Simulation summary

We ran r²SCAN+rVV10 with HSE06 band edges on the hexagonal SrAg5(0001)/rhombohedral NaNO3(0001) contact (remark: this method failed a lab check: a barrier's change between two metals on one substrate) and found that its electron barrier height is 0.531 eV and its hole barrier height is 4.60 eV. When BaxCa1−xTiO3 (x = 0.5)/CaHfxTi1−xO3 (x = 0.5), coherently strained to (001)-oriented LaGaO3 is calculated with a dielectric-dependent hybrid with spin–orbit coupling, the barrier height for holes going from Ba0.5Ca0.5TiO3 to CaHf0.5Ti0.5O3 is 0.452 eV, the computed band gap E_g of Ba0.5Ca0.5TiO3 is 3.40 eV and the computed band gap E_g of CaHf0.5Ti0.5O3 is 4.92 eV. We ran r²SCAN+rVV10 on P-3m1 Ta2C(10-10) on Cmcm SrSn(010) and found that its ideal work of separation is 2.28 J/m^2, its shortest interatomic distance across the interface is 2.81 angstrom and its interfacial contact potential is 1.84 eV. We ran r²SCAN+rVV10 on cubic NdPdBi(110) covered by cubic V3Si(110) and found that its shortest interatomic distance across the interface is 2.55 angstrom and its interface dipole Δ is 1.21 eV. We ran r²SCAN+rVV10 on cubic HfO2(110) covered by trigonal BaMg2Bi2(10-11), lattice match 2 and found that its ideal work of separation is 0.999 J/m^2, its shortest interatomic distance across the interface is 1.97 angstrom and its interface dipole Δ is 0.941 eV. When cubic ZnS(110) covered by orthorhombic CsS(011) is calculated with r²SCAN+rVV10, the ideal work of separation is 0.206 J/m^2, the shortest interatomic distance across the interface is 3.52 angstrom and the interface dipole Δ is -0.775 eV. When the cubic Cu(110)/monoclinic La2SiO5(100) contact is calculated with r²SCAN+rVV10 with HSE06 band edges (remark: this method failed a lab check: a barrier's change between two metals on one substrate), the electron barrier height is 2.30 eV and the hole barrier height is 3.94 eV. We ran r²SCAN+rVV10 on P63/mmc Tm(0001) on Pm-3m CoAl(111), fit 3 and found that its ideal work of separation is 4.51 J/m^2, its shortest interatomic distance across the interface is 2.36 angstrom and its interfacial contact potential is -0.942 eV. When cubic Bi4Ge3O12(110) covered by cubic Au(110), lattice match 3 is calculated with r²SCAN+rVV10 (remark: this method failed a lab check: work of separation), the ideal work of separation is 1.10 J/m^2. We ran r²SCAN on Lu5Ga3 (space group P6_3/mcm, no. 193) (spin-restricted) and found that its atomic volume is 24.3 Å3/atom. When tetragonal BaTiO3(210) covered by hexagonal PbI2(0001) is calculated with r²SCAN+rVV10, the ideal work of separation is 0.331 J/m^2, the shortest interatomic distance across the interface is 2.89 angstrom and the interface dipole Δ is 0.323 eV. We ran r²SCAN on amorphous Al0.9Ga0.1O1.5 on GaN (remark: a learned potential made the glass) and found that its insulator density is 3.04 g/cc and its electronic dielectric constant of the gate insulator is 2.66. When GaAs/In0.25Al0.25Ga0.5As0.0625P0.9375 on GaAs(001) is calculated with HSE06 with spin–orbit coupling, the barrier height for electrons going from GaAs to In0.25Al0.25Ga0.5As0.0625P0.9375 is 0.183 eV, the barrier height for holes going from GaAs to In0.25Al0.25Ga0.5As0.0625P0.9375 is 0.507 eV, the computed band gap E_g of GaAs is 1.30 eV and the computed band gap E_g of In0.25Al0.25Ga0.5As0.0625P0.9375 is 1.99 eV. When Si1−xGex (x = 0.5)/Ge1−xSnx (x = 0.03125), coherently strained to (001)-oriented Si0.5Ge0.5 is calculated with HSE06 with spin–orbit coupling, the barrier height for electrons going from Si0.5Ge0.5 to Ge0.96875Sn0.03125 is 0.183 eV, the barrier height for holes going from Si0.5Ge0.5 to Ge0.96875Sn0.03125 is -0.596 eV, the computed band gap E_g of Si0.5Ge0.5 is 0.968 eV and the computed band gap E_g of Ge0.96875Sn0.03125 is 0.555 eV. When single-layer SnS/ZrN(100) is calculated with r²SCAN+rVV10, the unrelaxed work of adhesion is 0.991 J/m^2, the height of the monolayer above the substrate surface is 2.95 angstrom, the work function Φ of the contact is 2.22 eV and the shift of the vacuum level caused by the 2D overlayer is 1.12 eV. When hexagonal InGaO3(11-20) covered by orthorhombic CaZrO3(010) is calculated with r²SCAN+rVV10, the ideal work of separation is 2.24 J/m^2, the shortest interatomic distance across the interface is 1.94 angstrom and the interface dipole Δ is -1.94 eV.